DFT results

hexagonal Au7Cu2 (No. 189), (10-10) facet, 20.0 Å film / BEEF-vdW / calculated band gap: 0.00 eV
TiTaFeCo (F-43m), (110) surface, 4.2 Å film / DFT (r2SCAN) (remark: doubtful) / calculated band gap: 0.00 eV
SrMgPd, (100) slab, about 8 Å thick / HISS / calculated band gap: 0.00 eV
tetragonal CaNiO (No. 131) / hybrid DFT (HSE06) / calculated band gap: 0.00 eV
tetragonal Hf2RuSi2 (No. 127), (100) facet, 12.5 Å film / hybrid DFT (HSE06) / calculated band gap: 0.00 eV
monoclinic KFeCl4 (No. 14) / hybrid DFT (HSE06) / calculated band gap: 3.73 eV
tetragonal TaRh5Ga4 (No. 123), (110) facet, 8.3 Å film / DFT (r2SCAN) / calculated band gap: 0.00 eV
tetragonal Fr5HF4 (No. 87), (001) facet, 12.3 Å film / HISS / calculated band gap: 3.58 eV
orthorhombic HfCoSi3 (No. 65), (100) facet, 7.6 Å film / HISS / calculated band gap: 0.00 eV
Cu4C4N4TeSeS2 (Cm) / r2SCANh / calculated band gap: 2.76 eV
orthorhombic LaZnAl (No. 44), (100) facet, 4.6 Å film / hybrid DFT (HSE06) / calculated band gap: 0.00 eV
orthorhombic SnGe2Se2Te (No. 36) / hybrid DFT (HSE06) / calculated band gap: 1.00 eV
trigonal MgCd3Se3Te (No. 156) / DFT (PBEsol) / calculated band gap: 0.30 eV
FeRh4ZnSnPb (I-4m2) / BEEF-vdW / calculated band gap: 0.00 eV
monoclinic VSnS4 (No. 13), 2D form, 2 layers / PBEsol+DMFT / calculated band gap: 0.00 eV
Nb5Te4 (I4/m) / DFT (LDA) / calculated band gap: 0.00 eV